Compound  System  Theory  Remark  Result
amorphous In-Ga mixed oxide with a molar In-to-Ga ratio of 1:5  O atom (neighbours Ga at 1.80 Å (which has 4 O), Ga at 1.85 Å (5 O), Ga at 1.93 Å (5 O)), pristine structure from quench run 1, 1 eV line broadening, absolute energy scale set by the measured peak of ZnO  r2SCAN with a full core hole  not checked against measurements; a learned potential made the glass  peak cross-section of the O K-edge absorption (1st of 3 peaks) 1.18 Mb; peak cross-section of the O K-edge absorption (2nd of 3 peaks) 0.92 Mb; peak cross-section of the O K-edge absorption (3rd of 3 peaks) 0.91 Mb
amorphous In-Ga-Zn oxide (In:Ga:Zn = 3:2:1)  O atom (neighbours Ga at 1.90 Å (which has 5 O), In at 2.15 Å (6 O), Zn at 2.20 Å (5 O), In at 2.27 Å (5 O)), defect-free, quenched sample 3, 1 eV broadening, energy scale calibrated to ZnO's measured peak  r2SCAN with half a core hole  not checked against measurements; a learned potential made the glass  peak cross-section of the O K-edge absorption (1st of 4 peaks) 1.25 Mb; peak cross-section of the O K-edge absorption (2nd of 4 peaks) 0.76 Mb; peak cross-section of the O K-edge absorption (3rd of 4 peaks) 0.73 Mb; peak cross-section of the O K-edge absorption (4th of 4 peaks) 0.52 Mb
InGaZnO4 (amorphous, low density, 4.75 g/cm³)  O atom (neighbours Zn at 1.85 Å (which has 3 O), Zn at 1.93 Å (4 O), In at 2.04 Å (4 O); 2.91 Å from the defect) at an O vacancy (charge 0; the missing O was bonded to 1 In and 1 Ga; nearest metals In at 1.6 Å, Ga at 1.6 Å, In at 3.2 Å, Zn at 3.6 Å and Ga at 3.8 Å), spectrum broadened by 1 eV, photon energies calibrated using the experimental ZnO peak  r2SCAN with half a core hole  not checked against measurements; a learned potential made the glass  peak cross-section of the O K-edge absorption (1st of 3 peaks) 1.24 Mb; peak cross-section of the O K-edge absorption (2nd of 3 peaks) 0.87 Mb; peak cross-section of the O K-edge absorption (3rd of 3 peaks) 0.55 Mb
amorphous Ga-Zn mixed oxide with a molar Ga-to-Zn ratio of 1:5  O atom (neighbours Zn at 1.89 Å (which has 4 O), Zn at 1.91 Å (4 O), Zn at 1.92 Å (4 O)), pristine structure from quench run 6, 1 eV line broadening, absolute energy scale set by the measured peak of ZnO  r2SCAN with half a core hole  not checked against measurements; a learned potential made the glass  peak cross-section of the O K-edge absorption (1st of 3 peaks) 1.13 Mb; peak cross-section of the O K-edge absorption (2nd of 3 peaks) 1.10 Mb; peak cross-section of the O K-edge absorption (3rd of 3 peaks) 0.62 Mb